Relaxed structures from a DFT study of interstitial Ag at the Zn core of the 30° Shockley partial in ZnS (F-43m)

They can include metastable forms and reference structures, such as a clean host or a free molecule. Learned potentials proposed many of the starting structures, and made any amorphous part.

The defect in the perfect supercell (AgS288Zn288, net moment 1 μB), relaxed in r2SCAN:
577
Lattice="19.8046 -18.672 0 19.8046 18.672 0 0 0 15.2456" pbc="T T T"
S 19.818 -16.333 0.002
Zn 22.018 -15.555 0.002
S 15.406 -13.214 0.002
S 22.009 -13.223 0.002
Zn 17.609 -12.439 0.002
Zn 24.209 -12.449 0.002
S 11.001 -10.106 0.001
S 17.604 -10.108 0.001
S 24.202 -10.116 0.001
Zn 13.202 -9.33 0.001
Zn 19.805 -9.333 0.001
Zn 26.402 -9.344 0.002
S 13.202 -6.998 0.001
S 19.801 -7.001 0.001
S 26.397 -7.009 0.002
Zn 8.802 -6.22 0
Zn 15.402 -6.223 0.001
Zn 22.001 -6.225 0.001
Zn 28.598 -6.246 0.005
S 8.803 -3.887 0
S 15.401 -3.89 0.001
S 21.998 -3.891 0.001
S 28.58 -3.904 0.005
S 35.23 -3.905 0.019
Zn 4.407 -3.11 0.001
Zn 11.003 -3.112 0
Zn 17.601 -3.114 0.001
Zn 24.195 -3.113 0.002
S 4.41 -0.776 0.001
S 11.004 -0.779 0.001
S 17.6 -0.781 0
S 24.191 -0.779 0.001
S 37.458 -0.779 0.025
Zn 0.046 0.006 0.014
Zn 6.609 0 0.001
Zn 13.203 -0.003 0
Zn 19.797 -0.001 0
Zn 26.383 0.008 0.007
S 6.605 2.333 0.001
S 13.204 2.329 0.001
S 19.803 2.332 0
S 26.399 2.339 0.002
S 33.012 2.365 0.005
Zn 8.806 3.107 0.001
Zn 15.405 3.104 0
Zn 22 3.113 0
Zn 28.591 3.132 0.007
Zn 35.225 3.129 0.005
S 8.803 5.44 0.001
S 15.407 5.437 0.001
S 22.004 5.446 0
S 28.602 5.461 0.001
Zn 11.004 6.209 0.002
Zn 17.606 6.218 0.001
Zn 24.202 6.228 0
Zn 30.805 6.236 0.002
S 11.004 8.543 0.002
S 17.607 8.553 0.001
S 24.206 8.561 0
Zn 13.214 9.29 0.014
Zn 19.807 9.333 0
Zn 26.404 9.344 -0.001
S 13.221 11.624 0.025
S 19.809 11.668 0
S 26.406 11.676 0
Zn 15.416 12.425 0.005
Zn 22.009 12.448 0
S 22.011 14.782 0.001
Zn 17.63 15.557 0.005
Zn 30.77 -3.17 0.063
S 30.722 -0.717 0.14
Zn 33.048 0.056 0.062
Zn 18.714 -15.556 1.907
S 18.706 -13.224 1.907
S 25.309 -13.225 1.907
Zn 14.304 -12.439 1.909
Zn 20.907 -12.447 1.907
S 14.302 -10.108 1.907
S 20.903 -10.114 1.907
S 27.507 -10.116 1.907
Zn 9.9 -9.329 1.906
Zn 16.503 -9.333 1.907
Zn 23.103 -9.338 1.907
S 9.901 -6.997 1.906
S 16.501 -7 1.907
S 23.1 -7.004 1.907
S 29.707 -7.009 1.908
Zn 12.102 -6.221 1.906
Zn 18.701 -6.225 1.907
Zn 25.298 -6.229 1.909
Zn 31.91 -6.248 1.914
S 5.504 -3.887 1.906
S 12.102 -3.889 1.906
S 18.699 -3.892 1.906
S 25.293 -3.893 1.909
S 31.919 -3.906 1.926
Zn 7.705 -3.11 1.906
Zn 14.302 -3.113 1.906
Zn 20.898 -3.114 1.907
Zn 27.488 -3.115 1.92
Zn 34.118 -3.119 1.915
S 1.124 -0.78 1.918
S 7.706 -0.777 1.907
S 14.302 -0.781 1.906
S 20.895 -0.78 1.905
S 27.459 -0.778 1.926
S 34.126 -0.783 1.925
Zn 3.321 0.003 1.911
Zn 9.906 -0.001 1.907
Zn 16.501 -0.004 1.905
Zn 23.09 0.001 1.906
Zn 36.331 0.006 1.913
S 3.309 2.336 1.908
S 9.905 2.332 1.907
S 16.504 2.328 1.906
S 23.1 2.334 1.906
S 36.314 2.337 1.908
S 29.691 2.379 1.926
Zn 5.509 3.114 1.907
Zn 12.105 3.105 1.907
Zn 18.702 3.109 1.905
Zn 25.296 3.119 1.909
Zn 31.903 3.131 1.92
S 12.106 5.438 1.908
S 18.706 5.442 1.906
S 25.303 5.451 1.906
S 31.905 5.46 1.909
Zn 7.705 6.221 1.907
Zn 14.309 6.204 1.911
Zn 20.904 6.223 1.905
Zn 27.499 6.238 1.906
S 14.315 8.536 1.918
S 20.907 8.557 1.905
S 27.504 8.569 1.905
Zn 9.904 9.325 1.907
Zn 16.512 9.324 1.91
Zn 23.106 9.338 1.905
S 16.514 11.66 1.912
S 23.108 11.671 1.905
Zn 18.714 12.442 1.909
Zn 25.307 12.453 1.905
S 18.718 14.777 1.912
Zn 20.918 15.558 1.909
Zn 29.61 0.069 2.049
S 19.81 -16.338 3.813
Zn 22.011 -15.558 3.813
S 15.403 -13.224 3.812
S 22.007 -13.225 3.812
Zn 17.605 -12.447 3.812
Zn 24.208 -12.448 3.812
S 11 -10.104 3.813
S 17.602 -10.114 3.812
S 24.206 -10.114 3.812
Zn 13.202 -9.331 3.813
Zn 19.803 -9.337 3.813
Zn 26.406 -9.338 3.812
S 13.201 -6.999 3.812
S 19.8 -7.004 3.812
S 26.404 -7.003 3.812
Zn 8.802 -6.219 3.811
Zn 15.401 -6.224 3.812
Zn 21.999 -6.227 3.813
Zn 28.604 -6.229 3.814
S 8.804 -3.887 3.811
S 15.4 -3.891 3.812
S 21.995 -3.893 3.813
S 28.603 -3.891 3.814
S 35.218 -3.896 3.815
Zn 4.409 -3.11 3.813
Zn 11.004 -3.111 3.812
Zn 17.599 -3.115 3.812
Zn 24.192 -3.114 3.815
Zn 30.801 -3.117 3.824
S 4.413 -0.777 3.815
S 11.005 -0.778 3.812
S 17.598 -0.783 3.811
S 24.178 -0.78 3.817
S 30.809 -0.78 3.839
S 37.422 -0.781 3.816
Zn 0.013 0.001 3.815
Zn 6.612 0.002 3.813
Zn 13.204 -0.003 3.812
Zn 19.794 -0.002 3.81
Zn 26.364 0.009 3.83
Zn 33.01 0.008 3.823
S 6.607 2.336 3.813
S 13.206 2.33 3.813
S 19.801 2.331 3.811
S 26.394 2.342 3.817
S 33.007 2.338 3.814
Zn 8.807 3.111 3.812
Zn 15.407 3.102 3.813
Zn 21.998 3.114 3.81
Zn 28.584 3.148 3.83
Zn 35.211 3.116 3.814
S 8.805 5.445 3.812
S 15.41 5.434 3.815
S 22.004 5.446 3.81
S 28.598 5.473 3.817
Zn 11.006 6.218 3.813
Zn 17.608 6.217 3.813
Zn 24.201 6.23 3.81
Zn 30.803 6.237 3.815
S 11.006 8.554 3.813
S 17.612 8.551 3.814
S 24.205 8.562 3.81
Zn 13.208 9.323 3.815
Zn 19.81 9.332 3.813
Zn 26.403 9.347 3.809
S 13.211 11.659 3.816
S 19.812 11.666 3.813
S 26.406 11.678 3.81
Zn 15.411 12.439 3.814
Zn 22.012 12.447 3.812
S 22.014 14.78 3.814
Zn 17.616 15.557 3.814
Zn 18.709 -15.558 5.718
S 18.705 -13.226 5.718
S 25.308 -13.225 5.718
Zn 14.302 -12.445 5.718
Zn 20.906 -12.448 5.718
S 14.301 -10.113 5.718
S 20.904 -10.114 5.718
S 27.508 -10.115 5.718
Zn 9.9 -9.326 5.718
Zn 16.502 -9.336 5.718
Zn 23.105 -9.337 5.718
S 9.901 -6.995 5.718
S 16.5 -7.003 5.718
S 23.103 -7.003 5.718
S 29.709 -7.005 5.718
Zn 12.102 -6.22 5.718
Zn 18.7 -6.227 5.718
Zn 25.302 -6.226 5.718
Zn 31.911 -6.234 5.717
S 5.507 -3.887 5.717
S 12.102 -3.888 5.718
S 18.697 -3.894 5.718
S 25.3 -3.89 5.718
S 31.914 -3.897 5.718
Zn 7.707 -3.109 5.718
Zn 14.302 -3.113 5.718
Zn 20.895 -3.115 5.718
Zn 27.496 -3.109 5.718
Zn 34.114 -3.116 5.717
S 1.112 -0.779 5.717
S 7.71 -0.776 5.718
S 14.302 -0.781 5.718
S 20.885 -0.782 5.718
S 27.492 -0.773 5.718
S 34.117 -0.781 5.717
Zn 3.311 0.002 5.718
Zn 9.909 0.001 5.718
Zn 16.502 -0.006 5.718
Zn 23.077 0.004 5.718
Zn 29.69 0.012 5.718
Zn 36.319 0.001 5.717
S 3.306 2.335 5.718
S 9.906 2.334 5.718
S 16.506 2.326 5.718
S 23.094 2.336 5.718
S 29.697 2.345 5.718
S 36.311 2.334 5.718
Zn 5.506 3.113 5.718
Zn 12.107 3.109 5.718
Zn 18.704 3.108 5.718
Zn 25.289 3.123 5.718
Zn 31.9 3.12 5.718
S 12.107 5.442 5.718
S 18.708 5.441 5.718
S 25.299 5.455 5.718
S 31.904 5.451 5.718
Zn 7.704 6.222 5.718
Zn 14.308 6.214 5.718
Zn 20.906 6.222 5.718
Zn 27.492 6.249 5.718
S 14.311 8.548 5.718
S 20.91 8.555 5.718
S 27.501 8.577 5.718
Zn 9.904 9.331 5.718
Zn 16.51 9.328 5.718
Zn 23.108 9.337 5.718
S 16.512 11.663 5.717
S 23.11 11.67 5.717
Zn 18.713 12.443 5.717
Zn 25.309 12.452 5.717
S 18.714 14.778 5.717
Zn 20.915 15.559 5.717
S 19.81 -16.338 7.622
Zn 22.011 -15.558 7.623
S 15.403 -13.224 7.623
S 22.007 -13.225 7.623
Zn 17.605 -12.447 7.623
Zn 24.208 -12.448 7.623
S 11 -10.104 7.622
S 17.602 -10.114 7.623
S 24.206 -10.114 7.623
Zn 13.202 -9.331 7.622
Zn 19.803 -9.337 7.622
Zn 26.406 -9.339 7.623
S 13.201 -6.999 7.623
S 19.8 -7.004 7.623
S 26.405 -7.003 7.623
Zn 8.802 -6.219 7.624
Zn 15.401 -6.224 7.623
Zn 21.999 -6.227 7.622
Zn 28.604 -6.229 7.621
S 8.804 -3.887 7.624
S 15.4 -3.891 7.623
S 21.995 -3.893 7.622
S 28.603 -3.891 7.621
S 35.218 -3.896 7.62
Zn 4.409 -3.11 7.622
Zn 11.004 -3.111 7.623
Zn 17.599 -3.115 7.624
Zn 24.192 -3.114 7.62
Zn 30.801 -3.117 7.612
S 4.413 -0.777 7.62
S 11.005 -0.778 7.623
S 17.598 -0.783 7.625
S 24.178 -0.78 7.618
S 30.81 -0.78 7.598
S 37.422 -0.781 7.619
Zn 0.014 0.001 7.62
Zn 6.612 0.002 7.622
Zn 13.204 -0.003 7.623
Zn 19.794 -0.002 7.625
Zn 26.365 0.008 7.606
Zn 33.01 0.007 7.612
S 6.607 2.336 7.622
S 13.206 2.33 7.623
S 19.801 2.331 7.625
S 26.394 2.342 7.619
S 33.007 2.338 7.621
Zn 8.807 3.111 7.623
Zn 15.406 3.102 7.622
Zn 21.998 3.114 7.625
Zn 28.584 3.148 7.606
Zn 35.211 3.116 7.621
S 8.805 5.445 7.623
S 15.41 5.434 7.62
S 22.004 5.447 7.625
S 28.598 5.472 7.618
Zn 11.006 6.218 7.622
Zn 17.608 6.217 7.622
Zn 24.201 6.229 7.625
Zn 30.803 6.237 7.62
S 11.006 8.554 7.622
S 17.612 8.551 7.621
S 24.205 8.562 7.625
Zn 13.208 9.323 7.62
Zn 19.81 9.332 7.622
Zn 26.403 9.347 7.626
S 13.211 11.659 7.619
S 19.812 11.666 7.621
S 26.406 11.678 7.625
Zn 15.411 12.439 7.62
Zn 22.012 12.447 7.622
S 22.015 14.78 7.621
Zn 17.616 15.557 7.62
Zn 29.612 0.068 9.388
Zn 18.714 -15.556 9.528
S 18.706 -13.224 9.529
S 25.309 -13.225 9.528
Zn 14.304 -12.439 9.527
Zn 20.907 -12.447 9.528
S 14.302 -10.108 9.528
S 20.903 -10.114 9.528
S 27.507 -10.117 9.529
Zn 9.9 -9.329 9.529
Zn 16.503 -9.332 9.528
Zn 23.103 -9.338 9.528
S 9.901 -6.997 9.529
S 16.501 -7.001 9.528
S 23.1 -7.004 9.528
S 29.707 -7.009 9.527
Zn 12.102 -6.221 9.529
Zn 18.701 -6.225 9.528
Zn 25.298 -6.229 9.527
Zn 31.91 -6.248 9.521
S 5.504 -3.887 9.529
S 12.102 -3.889 9.529
S 18.7 -3.892 9.529
S 25.293 -3.893 9.526
S 31.919 -3.906 9.509
Zn 7.705 -3.11 9.529
Zn 14.302 -3.113 9.529
Zn 20.898 -3.114 9.529
Zn 27.488 -3.115 9.516
Zn 34.118 -3.119 9.52
S 1.124 -0.78 9.517
S 7.706 -0.777 9.529
S 14.302 -0.781 9.529
S 20.895 -0.78 9.53
S 27.46 -0.778 9.51
S 34.127 -0.784 9.509
Zn 3.321 0.003 9.524
Zn 9.906 -0.001 9.529
Zn 16.501 -0.004 9.53
Zn 23.09 0.002 9.529
Zn 36.331 0.006 9.521
S 3.309 2.336 9.527
S 9.905 2.332 9.528
S 16.504 2.328 9.529
S 23.1 2.335 9.53
S 36.315 2.337 9.527
S 29.691 2.378 9.51
Zn 5.509 3.114 9.528
Zn 12.105 3.105 9.528
Zn 18.702 3.109 9.53
Zn 25.296 3.118 9.527
Zn 31.904 3.13 9.516
S 12.106 5.438 9.527
S 18.706 5.442 9.529
S 25.303 5.451 9.53
S 31.905 5.459 9.526
Zn 7.705 6.221 9.528
Zn 14.309 6.204 9.524
Zn 20.904 6.223 9.53
Zn 27.499 6.238 9.529
S 14.315 8.536 9.517
S 20.907 8.557 9.53
S 27.504 8.569 9.53
Zn 9.904 9.325 9.528
Zn 16.512 9.324 9.525
Zn 23.106 9.338 9.53
S 16.514 11.659 9.523
S 23.108 11.671 9.53
Zn 18.714 12.442 9.526
Zn 25.307 12.453 9.53
S 18.718 14.777 9.523
Zn 20.919 15.559 9.525
S 30.725 -0.719 11.297
S 19.818 -16.333 11.433
Zn 22.018 -15.555 11.433
S 15.406 -13.214 11.434
S 22.009 -13.223 11.434
Zn 17.609 -12.439 11.433
Zn 24.209 -12.449 11.433
S 11.001 -10.106 11.434
S 17.604 -10.108 11.434
S 24.202 -10.116 11.434
Zn 13.202 -9.33 11.434
Zn 19.805 -9.333 11.434
Zn 26.402 -9.344 11.433
S 13.202 -6.999 11.434
S 19.801 -7.001 11.434
S 26.397 -7.009 11.434
Zn 8.802 -6.22 11.435
Zn 15.402 -6.223 11.434
Zn 22.001 -6.225 11.434
Zn 28.598 -6.245 11.43
S 8.803 -3.887 11.435
S 15.401 -3.89 11.435
S 21.998 -3.891 11.434
S 28.58 -3.904 11.431
S 35.231 -3.906 11.415
Zn 30.77 -3.17 11.374
Zn 4.407 -3.11 11.434
Zn 11.003 -3.112 11.435
Zn 17.601 -3.114 11.435
Zn 24.195 -3.114 11.433
S 4.41 -0.776 11.434
S 11.004 -0.779 11.435
S 17.6 -0.781 11.435
S 24.191 -0.779 11.434
S 37.457 -0.779 11.41
Zn 0.046 0.006 11.421
Zn 6.609 0 11.434
Zn 13.203 -0.003 11.435
Zn 19.797 -0.001 11.435
Zn 26.382 0.008 11.428
Zn 33.05 0.055 11.375
S 6.605 2.333 11.434
S 13.204 2.329 11.434
S 19.803 2.332 11.435
S 26.399 2.339 11.434
S 33.011 2.364 11.431
Zn 8.806 3.107 11.434
Zn 15.405 3.104 11.435
Zn 22 3.113 11.435
Zn 28.591 3.132 11.428
Zn 35.225 3.129 11.43
S 8.803 5.44 11.434
S 15.407 5.437 11.434
S 22.004 5.446 11.435
S 28.603 5.461 11.434
Zn 11.004 6.209 11.433
Zn 17.606 6.218 11.434
Zn 24.202 6.228 11.435
Zn 30.805 6.235 11.433
S 11.004 8.543 11.433
S 17.607 8.553 11.434
S 24.206 8.56 11.435
Zn 13.214 9.29 11.421
Zn 19.807 9.333 11.435
Zn 26.404 9.343 11.435
S 13.221 11.624 11.41
S 19.809 11.668 11.434
S 26.406 11.675 11.435
Zn 15.416 12.424 11.43
Zn 22.009 12.448 11.435
S 22.011 14.782 11.434
Zn 17.631 15.556 11.43
Zn 18.739 -15.53 13.34
S 18.715 -13.205 13.341
S 25.303 -13.231 13.34
Zn 14.305 -12.438 13.34
Zn 20.917 -12.437 13.341
S 14.302 -10.107 13.34
S 20.906 -10.107 13.34
S 27.492 -10.132 13.34
Zn 9.901 -9.329 13.34
Zn 16.504 -9.332 13.34
Zn 23.107 -9.334 13.34
S 9.902 -6.997 13.34
S 16.502 -7 13.34
S 23.101 -7.001 13.341
S 29.679 -7.046 13.34
Zn 31.909 -6.427 13.34
Zn 12.102 -6.221 13.34
Zn 18.702 -6.224 13.34
Zn 25.3 -6.228 13.341
S 31.909 -4.08 13.339
S 5.504 -3.887 13.34
S 12.102 -3.889 13.34
S 18.7 -3.891 13.341
S 25.296 -3.892 13.341
Zn 34.189 -3.169 13.339
Zn 7.704 -3.11 13.34
Zn 14.302 -3.113 13.341
Zn 20.898 -3.113 13.341
Zn 27.491 -3.117 13.341
Ag 31.922 -1.569 13.345
S 1.116 -0.776 13.34
S 7.706 -0.777 13.34
S 14.302 -0.78 13.34
S 20.897 -0.78 13.34
S 27.476 -0.782 13.341
S 34.286 -0.715 13.338
Zn 3.316 0.002 13.34
Zn 9.905 -0.002 13.34
Zn 16.501 -0.004 13.34
Zn 23.093 0.001 13.341
Zn 29.631 0.054 13.339
Zn 36.5 0.066 13.34
S 3.306 2.335 13.34
S 9.904 2.331 13.34
S 16.505 2.329 13.341
S 23.101 2.334 13.341
S 29.7 2.364 13.341
S 36.34 2.376 13.34
Zn 5.506 3.109 13.34
Zn 12.105 3.104 13.34
Zn 18.703 3.109 13.34
Zn 25.298 3.118 13.341
Zn 31.906 3.13 13.341
S 12.105 5.438 13.34
S 18.705 5.443 13.34
S 25.304 5.45 13.341
S 31.907 5.458 13.341
Zn 7.699 6.208 13.34
Zn 14.307 6.207 13.34
Zn 20.904 6.223 13.34
Zn 27.501 6.236 13.34
S 14.308 8.541 13.34
S 20.906 8.557 13.34
S 27.505 8.567 13.34
Zn 9.887 9.292 13.34
Zn 16.507 9.324 13.34
Zn 23.105 9.338 13.34
S 16.51 11.661 13.34
S 23.107 11.671 13.34
Zn 18.712 12.443 13.34
Zn 25.307 12.452 13.34
S 18.714 14.78 13.34
Zn 20.917 15.562 13.34
